Calculated properties

According to hybrid DFT (HSE06), O on N's site with added H near the interface of Si3N4 on the polar faces of GaN (1.4 Å into the GaN from interface 1, the Ga face, (0001), of GaN against Si3N4) (remark: one site in one model; shallow levels aren't counted; its depth differs with its charge) has a stable charge with the Fermi level at the VBM of GaN of 2 e and a stable charge with the Fermi level at the CBM of GaN of 0.00 e.